Calculated properties

Formula & Space group & Case & Theory & Result \\
\hline
orthorhombic Mg3Ir2Cu(100) slab & No. 65 & 6.4 Å film & r²SCAN & mean distance to the nearest neighbour 2.598 Å; distance between the film's outermost nuclei 5.357 Å; shortest distance between two atoms 2.494 Å \\
Mn2ZrGe2 & - & (100) film, about 8 Å thick (on the ordered crystal's own axes), with Ti for the outermost Mn & GGA-PBEsol & mean distance to the nearest neighbour 2.488 Å; height between the outermost atoms 6.334 Å; distance from a replaced site to the nearest atom of the rest of the film 2.494 Å \\
hexagonal CsNiBr3(11-20) slab & No. 194 & 7.4 Å film & HSE & mean distance to the nearest neighbour 2.759 Å; distance between the film's outermost nuclei 6.949 Å; shortest distance between two atoms 2.501 Å \\
InTeS & P21/c & (001) surface, 13.2 Å film & r²SCAN & mean distance to the nearest neighbour 2.576 Å; distance between the film's outermost nuclei 11.94 Å; shortest distance between two atoms 2.414 Å \\
CoNi2Al2 & - & (001) film, about 7 Å thick (on the ordered crystal's own axes), with Pt for the outermost Ni & GGA-PBEsol & mean distance to the nearest neighbour 2.500 Å; height between the outermost atoms 6.160 Å; distance from a replaced site to the nearest atom of the rest of the film 2.545 Å \\
tetragonal Mn4FePtNi4(110) slab & No. 83 & 14.1 Å film & GGA-PBEsol & mean distance to the nearest neighbour 2.450 Å; distance between the film's outermost nuclei 13.36 Å; shortest distance between two atoms 2.351 Å \\
hexagonal Sc3Pd2Zn3(10-10) slab & No. 189 & 11.9 Å film & r²SCAN & mean distance to the nearest neighbour 2.698 Å; distance between the film's outermost nuclei 10.34 Å; shortest distance between two atoms 2.659 Å \\
rhombohedral Ag6Al(11-20) slab & No. 148 & 11.3 Å film & r²SCAN & mean distance to the nearest neighbour 2.775 Å; distance between the film's outermost nuclei 10.46 Å; shortest distance between two atoms 2.732 Å \\
rhombohedral MgCrO3(10-11) slab & No. 148 & 8.2 Å film & r²SCAN & mean distance to the nearest neighbour 1.830 Å; distance between the film's outermost nuclei 7.703 Å; shortest distance between two atoms 1.659 Å \\
BaGa2Ge2 & I4/mmm & (100) surface, 17.8 Å film & r²SCAN & mean distance to the nearest neighbour 2.744 Å; distance between the film's outermost nuclei 15.79 Å; shortest distance between two atoms 2.503 Å \\
cubic Sc2RhZn(110) slab & No. 225 & 11.5 Å film & r²SCAN & mean distance to the nearest neighbour 2.733 Å; distance between the film's outermost nuclei 9.332 Å; shortest distance between two atoms 2.587 Å \\
orthorhombic V3Mo(110) slab & No. 63 & 9.8 Å film & r²SCAN & mean distance to the nearest neighbour 2.446 Å; distance between the film's outermost nuclei 8.304 Å; shortest distance between two atoms 2.282 Å \\
Nb3Ni5Sb5 & C2 & (100) surface, 9.2 Å film & r²SCAN & mean distance to the nearest neighbour 2.453 Å; distance between the film's outermost nuclei 8.316 Å; shortest distance between two atoms 2.410 Å \\
monoclinic In2Ga2S3Se & No. 8 & sheet, 2 layers & HSE06+D3 & mean distance to the nearest neighbour 2.387 Å; height between the outermost atoms 13.27 Å; mean spacing of the layers 8.258 Å \\
monoclinic CsHgBrI2(010) slab & No. 11 & 10.1 Å film & HSE & mean distance to the nearest neighbour 2.858 Å; distance between the film's outermost nuclei 7.139 Å; shortest distance between two atoms 2.605 Å \\
tetragonal Fe3Pt(100) slab & No. 139 & 5.5 Å film & GGA-PBEsol & mean distance to the nearest neighbour 2.517 Å; distance between the film's outermost nuclei 3.762 Å; shortest distance between two atoms 2.480 Å \\
monoclinic RhTeCl & No. 12 & sheet, 3 layers & r2SCAN+D3(BJ) & mean distance to the nearest neighbour 2.529 Å; height between the outermost atoms 14.27 Å; mean spacing of the layers 5.761 Å \\
hexagonal Y3PtIn5(10-10) slab & No. 189 & 19.2 Å film & r²SCAN & mean distance to the nearest neighbour 2.903 Å; distance between the film's outermost nuclei 17.84 Å; shortest distance between two atoms 2.797 Å \\
CrPdAs & Pnma & (001) surface, 11.3 Å film & GGA-PBEsol & mean distance to the nearest neighbour 2.462 Å; distance between the film's outermost nuclei 9.612 Å; shortest distance between two atoms 2.402 Å \\
AgAuCuSn & - & (010) film, about 9 Å thick (on the ordered crystal's own axes), with In for the outermost Ag & GGA-PBEsol & mean distance to the nearest neighbour 2.731 Å; height between the outermost atoms 7.974 Å; distance from a replaced site to the nearest atom of the rest of the film 2.780 Å \\
tetragonal Rb2OsO4(101) slab & No. 121 & 10.2 Å film & HSE & mean distance to the nearest neighbour 2.073 Å; distance between the film's outermost nuclei 8.153 Å; shortest distance between two atoms 1.758 Å \\
monoclinic Zr2FeSi2(010) slab & No. 12 & 5.8 Å film & r²SCAN & mean distance to the nearest neighbour 2.488 Å; distance between the film's outermost nuclei 4.191 Å; shortest distance between two atoms 2.342 Å \\
CuAl2-type Cr2B(101) slab & - & 11.4 Å film & r²SCAN & mean distance to the nearest neighbour 2.114 Å; distance between the film's outermost nuclei 9.978 Å; shortest distance between two atoms 1.974 Å \\
monoclinic In5AsSb4(010) slab & No. 8 & 9.1 Å film & r²SCAN & mean distance to the nearest neighbour 2.749 Å; distance between the film's outermost nuclei 7.594 Å; shortest distance between two atoms 2.626 Å \\